1. Zr3Ni8Zn in R3m: r2SCAN meta-GGA shear modulus 78.0 GPa, Young's modulus 205 GPa, Poisson ratio 0.31, density 8.47 g/cm³, hydrostatic bulk modulus 182 GPa, universal anisotropy index 0.17
2. CuAgSe in Cmcm, no. 63: r2SCAN meta-GGA elastic constant (C11) 103 GPa, elastic constant (C12) 60.6 GPa, elastic constant (C13) 21.1 GPa, elastic constant (C22) 99.1 GPa, elastic constant (C23) 21.3 GPa, elastic constant (C33) 44.8 GPa
3. Rb2CsI2Br in I4/mmm, no. 139: r²SCAN+rVV10 nearest neighbours (Rb–Br) 3.52 Å, nearest neighbours (Cs–Br) 3.63 Å, nearest neighbours (Rb–I) 3.64 Å
4. TiLu2O5 in Pnma, no. 62: r²SCAN shifted to the HSE06 gap refractive index at long wavelengths 2.00, electronic permittivity 4.00, refractive index at 589 nm 2.03, birefringence at long wavelengths 0.028, birefringence at 589 nm 0.030, Abbe number 40
5. ordered CaW0.5Mo0.5O3 in P21/c, no. 14: r²SCAN+U sizes of spin moments (with spin-orbit coupling, W) 0.41 μB, sizes of spin moments (with spin-orbit coupling, Mo) 1.66 μB
6. MoLi7O6 in P1, no. 1: r²SCAN+U nearest neighbours (Li–O) 1.84 Å, nearest neighbours (Mo–O) 1.91 Å
7. YCa2 in P-3m1, no. 164: r2SCAN meta-GGA net magnetic moment 0.00 μB per atom
8. MnNi2Cl6 in C2/m, no. 12: r²SCAN+U+rVV10 quadrupole coupling size (Mn) 8.66 MHz, highest NQR line (Mn) 2.35 MHz
9. NbCaN2 in R-3m, no. 166: r2SCAN meta-GGA interband ε2 (0.5 eV) 0.52, interband ε2 (0.75 eV) 2.6, interband ε2 (1 eV) 2.5, interband ε2 (1.25 eV) 2.0, interband ε2 (1.5 eV) 1.8, interband ε2 (2 eV) 2.5
10. Ga2MgAs2 in P2/m, no. 10: r2SCAN meta-GGA volume 21.0 Å³ per atom
11. Sb4As3 in R-3m, no. 166: HSE06 hybrid DFT computed band gap with spin-orbit coupling 0.00 eV
12. In6Ag4Sr in P-6m2, no. 187: r2SCAN meta-GGA reflectance (450 nm) 74 %, reflectance (550 nm) 76 %, reflectance (633 nm) 75 %, reflectance (650 nm) 75 %
13. ordered Rb1.5K0.5AgP in Pm, no. 6: HSE06 hybrid DFT computed least direct gap 1.82 eV, computed band gap with spin-orbit coupling 1.81 eV
14. TlCuMn2Cl6 in C2/c: r²SCAN+U+rVV10 band centre from the valence band top (filled shells, Mn 3d) -4.26 eV, electrons per atom (filled shells, Cl 3p) 5.6, band centre from the valence band top (filled shells, Cl 3p) -3.91 eV
15. Y4BiN3 in P63/mmc: HSE06 hybrid DFT computed band gap 0.00 eV
16. C10H16Li4N2O10 in P-1, no. 2: r²SCAN+rVV10 hole mass (at 4° from the normal to the ac plane) 9.9 m_e, hole mass (at 15° from a) 19 m_e, hole mass (at 12° from c) 32 m_e
17. ordered Ba0.5Sr0.5Te in P4/mmm, no. 123: r²SCAN+rVV10 nearest neighbours (Ba–Te) 3.43 Å, nearest neighbours (Sr–Te) 3.43 Å
18. ordered AgGaTe0.5S1.5 in C2, no. 5: r2SCAN meta-GGA elastic constant (C11) 79.9 GPa, elastic constant (C12) 48.2 GPa, elastic constant (C13) 45.6 GPa, elastic constant (C22) 72.4 GPa, elastic constant (C23) 51.0 GPa, elastic constant (C33) 92.5 GPa
19. LaSr3Si8 in P-4m2, no. 115: r2SCAN meta-GGA nearest neighbours (Si–Si) 2.29 Å, nearest neighbours (La–Si) 3.16 Å, nearest neighbours (Sr–Si) 3.17 Å
20. IrMgCa in Pnma, no. 62: r2SCAN meta-GGA resistivity times mean free path along worst axis 24.1 ×10⁻¹⁶ Ω m²
21. stephanite (Ag5SbS4): r²SCAN shifted to the HSE06 gap computed onset above band gap 0.19 eV, onset of direct absorption at 10 per μm 2.57 eV, direct absorption at 589 nm 5.4 per μm, efficiency of an ideal solar cell 0.5 μm thick by direct absorption 25.3 %
22. Na3Ag2Br5 in I4/mmm: r²SCAN+rVV10 energy above hull 8 meV/atom, cohesive energy 2.96 eV/atom, density 4.61 g/cm³
23. NpPbRb2O6 in Fm-3m, no. 225: r2SCAN meta-GGA net magnetic moment 0.00 μB per atom
24. Zn4Ni15Co in P4/mmm, no. 123: r2SCAN meta-GGA states at the Fermi level 0.65 per eV per atom